Computed values

Calculations on monoclinic AsSbSTe₂ (space group No. 8) with PET-OMat-S (machine-learned potential) (remark: doubtful: it relaxed to a cell whose proportions differ from the given one's by over 8%) yield a shear modulus (VRH average) of 6.80 GPa, a VRH-averaged elastic modulus E of 17.89 GPa, a Poisson's ratio (Voigt–Reuss–Hill average) of 0.316, a polycrystalline P-wave velocity of 2.170 km s⁻¹, a vt (polycrystal) of 1.125 km s⁻¹ and a Debye temperature (elastic) of 120.8 K.
Calculations on tetragonal AgIr₅ (space group No. 123) (in the unit cell of Ir₅Cu) with PET-OMAD-S (machine-learned potential) yield a shear modulus (VRH average) of 212.8 GPa, a VRH-averaged elastic modulus E of 539.9 GPa, an elastic modulus C11 of 698.3 GPa, an elastic modulus C12 of 202.3 GPa, an elastic modulus C13 of 279.5 GPa and an elastic modulus C33 of 583.4 GPa.
Calculations on orthorhombic Co₅Si (space group No. 65) with MACE-MPA-0 (machine-learned potential) yield a shear modulus (VRH average) of 92.75 GPa, a VRH-averaged elastic modulus E of 242.6 GPa, a Poisson's ratio (Voigt–Reuss–Hill average) of 0.308, a polycrystalline P-wave velocity of 6.335 km s⁻¹, a vt (polycrystal) of 3.337 km s⁻¹ and a Debye temperature (elastic) of 503.7 K.
Calculations on trigonal NbBaSbO₆ (space group No. 149) with PET-OMAD-S (machine-learned potential) yield a shear modulus (VRH average) of 38.69 GPa, a VRH-averaged elastic modulus E of 101.1 GPa, an elastic modulus C11 of 187.7 GPa, an elastic modulus C12 of 100.2 GPa, an elastic modulus C13 of 44.07 GPa and an elastic modulus C33 of 100.1 GPa.
Calculations on trigonal Ga₃PAs₂ (space group No. 164) (in the unit cell of In₃PAs₂) with GFN1-xTB (tight binding) yield a shear modulus (VRH average) of 27.72 GPa, a VRH-averaged elastic modulus E of 73.17 GPa, an elastic modulus C11 of 103.8 GPa, an elastic modulus C12 of 50.18 GPa, an elastic modulus C13 of 49.54 GPa and an elastic modulus C33 of 103.3 GPa.
With rigid-ion Morse (force field), we obtain for tetragonal ordered Sr₀.₈Ca₀.₂O (space group No. 87) a shear modulus (VRH average) of 44.97 GPa, a VRH-averaged elastic modulus E of 114.1 GPa, an elastic modulus C11 of 167.7 GPa, an elastic modulus C12 of 48.19 GPa, an elastic modulus C13 of 31.18 GPa and an elastic modulus C33 of 182.5 GPa.
With PET-MAD-S 1.6 (machine-learned potential), we obtain for orthorhombic CuAg₂AsSe₄ (space group No. 40) a shear modulus (VRH average) of 9.12 GPa, a VRH-averaged elastic modulus E of 25.37 GPa, a maximum zone-centre vibrational frequency of the computational cell of 232.8 cm^-1, a total energy with respect to the I4̄-ordered phase of 69.70 meV atom⁻¹, a Poisson's ratio (Voigt–Reuss–Hill average) of 0.392 and a polycrystalline P-wave velocity of 2.957 km s⁻¹.
With optB88-vdW, we obtain for rhombohedral mercuric chloride (space group No. 166) (in the unit cell of CdCl₂) a shear modulus (VRH average) of 10.20 GPa, a VRH-averaged elastic modulus E of 27.54 GPa, an elastic modulus C11 of 56.51 GPa, an elastic modulus C12 of 29.11 GPa and an elastic modulus C13 of 19.69 GPa.
With MACE-MPA-0 (machine-learned potential), we obtain for orthorhombic Sn₂Pd₃Co₅Sr₄Ge₆ (space group No. 42) a shear modulus (VRH average) of 30.43 GPa, a VRH-averaged elastic modulus E of 81.13 GPa, a Poisson's ratio (Voigt–Reuss–Hill average) of 0.333, a polycrystalline P-wave velocity of 4.139 km s⁻¹, a vt (polycrystal) of 2.071 km s⁻¹ and a Debye temperature (elastic) of 258.5 K.
Calculations on tetragonal yttrium fluorosulfide with DFT-LDA yield a shear modulus (VRH average) of 68.90 GPa, a VRH-averaged elastic modulus E of 174.8 GPa, an elastic modulus C11 of 210.3 GPa, an elastic modulus C12 of 82.66 GPa and an elastic modulus C13 of 86.70 GPa.
With MACE-MPA-0 (machine-learned potential), we obtain for rhombohedral PtPu (space group No. 166) (remark: not the ground state) a shear modulus (VRH average) of 35.07 GPa, a VRH-averaged elastic modulus E of 95.44 GPa, a ΔE (vs. Cmcm phase) of 476.7 meV atom⁻¹, a Poisson's ratio (Voigt–Reuss–Hill average) of 0.361, a polycrystalline P-wave velocity of 2.916 km s⁻¹ and a vt (polycrystal) of 1.361 km s⁻¹.
With MACE-MPA-0 (machine-learned potential), we obtain for PtNi2Si6 (space group I4/mmm) a shear modulus (VRH average) of 31.63 GPa, a VRH-averaged elastic modulus E of 88.62 GPa, an elastic modulus C11 of 192.7 GPa, an elastic modulus C12 of 118.2 GPa, an elastic modulus C13 of 128.2 GPa and an elastic modulus C33 of 205.5 GPa.
Calculations on orthorhombic FeMoSc (space group No. 74) with SevenNet-0 (machine-learned potential) yield a shear modulus (VRH average) of 25.58 GPa, a VRH-averaged elastic modulus E of 71.45 GPa, a Poisson's ratio (Voigt–Reuss–Hill average) of 0.397, a polycrystalline P-wave velocity of 4.766 km s⁻¹, a vt (polycrystal) of 1.972 km s⁻¹ and a Debye temperature (elastic) of 260.7 K.
With PET-OMat-S (machine-learned potential), we obtain for triclinic Sn₂AgScSe₄ (space group No. 2) (P1̄ configuration) a shear modulus (VRH average) of 14.68 GPa, a VRH-averaged elastic modulus E of 39.38 GPa, a maximum zone-centre vibrational frequency of the computational cell of 213.7 cm^-1, a total energy with respect to the P2/m-ordered phase of -26.52 meV atom⁻¹, a Poisson's ratio (Voigt–Reuss–Hill average) of 0.341 and a polycrystalline P-wave velocity of 3.247 km s⁻¹.
Calculations on monoclinic ReMoPBi₃ (space group No. 8) with MACE-MPA-0 (machine-learned potential) yield a shear modulus (VRH average) of 27.14 GPa, a VRH-averaged elastic modulus E of 70.75 GPa, a Poisson's ratio (Voigt–Reuss–Hill average) of 0.303, a polycrystalline P-wave velocity of 2.825 km s⁻¹, a vt (polycrystal) of 1.501 km s⁻¹ and a Debye temperature (elastic) of 179.3 K.
With PET-OMat-S (machine-learned potential), we obtain for CoAgInBi (space group Pmn21) a shear modulus (VRH average) of 23.15 GPa, a VRH-averaged elastic modulus E of 62.11 GPa, a Poisson's ratio (Voigt–Reuss–Hill average) of 0.341, a polycrystalline P-wave velocity of 3.159 km s⁻¹, a vt (polycrystal) of 1.550 km s⁻¹ and a Debye temperature (elastic) of 187.4 K.
Calculations on Ti3VPt2Si3 (space group P3m1) with MACE-MPA-0 (machine-learned potential) yield a shear modulus (VRH average) of 20.87 GPa, a VRH-averaged elastic modulus E of 59.16 GPa, an elastic modulus C11 of 159.4 GPa, an elastic modulus C12 of 102.8 GPa, an elastic modulus C13 of 100.6 GPa and an elastic modulus C33 of 148.2 GPa.
Calculations on hexagonal BaHSeI (space group No. 186) with SevenNet-0 (machine-learned potential) yield a shear modulus (VRH average) of 3.00 GPa, a VRH-averaged elastic modulus E of 8.43 GPa, an elastic modulus C11 of 22.34 GPa, an elastic modulus C12 of 15.67 GPa, an elastic modulus C13 of 10.90 GPa and an elastic modulus C33 of 18.63 GPa.
Calculations on tetragonal IrNiBaSi₂ (space group No. 119) with PET-OMat-S (machine-learned potential) yield a shear modulus (VRH average) of 35.64 GPa, a VRH-averaged elastic modulus E of 88.55 GPa, an elastic modulus C11 of 126.6 GPa, an elastic modulus C12 of 21.22 GPa, an elastic modulus C13 of 40.86 GPa and an elastic modulus C33 of 68.64 GPa.
With MACE-MPA-0 (machine-learned potential), we obtain for tetragonal Co₅MoSi₄ (space group No. 123) a shear modulus (VRH average) of 97.58 GPa, a VRH-averaged elastic modulus E of 259.2 GPa, an elastic modulus C11 of 319.6 GPa, an elastic modulus C12 of 197.2 GPa, an elastic modulus C13 of 217.9 GPa and an elastic modulus C33 of 372.4 GPa.
With SevenNet-0 (machine-learned potential), we obtain for Mg2GePbP4 (space group I-4) a shear modulus (VRH average) of 15.83 GPa, a VRH-averaged elastic modulus E of 42.94 GPa, an elastic modulus C11 of 65.49 GPa, an elastic modulus C12 of 44.52 GPa, an elastic modulus C13 of 41.71 GPa and an elastic modulus C33 of 62.60 GPa.
Calculations on cubic SnInCu (space group No. 216) with PET-MAD-S 1.6 (machine-learned potential) yield a shear modulus (VRH average) of 22.73 GPa, a VRH-averaged elastic modulus E of 60.95 GPa, an elastic modulus C11 of 102.3 GPa, an elastic modulus C12 of 44.45 GPa, an elastic modulus C44 of 19.34 GPa and a Poisson's ratio (Voigt–Reuss–Hill average) of 0.341.
With r²SCAN, we obtain for trigonal ordered MnSe₀.₅Te₀.₅ (space group No. 156) (remark: not the ground state) a shear modulus (VRH average) of 13.39 GPa, a VRH-averaged elastic modulus E of 36.74 GPa, an elastic modulus C11 of 66.51 GPa, an elastic modulus C12 of 39.95 GPa, an elastic modulus C13 of 36.02 GPa and an elastic modulus C33 of 71.92 GPa.
Calculations on Mn4Fe4Ni (space group I4/mmm) with MEAM (force field) yield a shear modulus (VRH average) of 59.49 GPa, a VRH-averaged elastic modulus E of 157.8 GPa, an elastic modulus C11 of 198.8 GPa, an elastic modulus C12 of 123.8 GPa, an elastic modulus C13 of 135.7 GPa and an elastic modulus C33 of 176.2 GPa.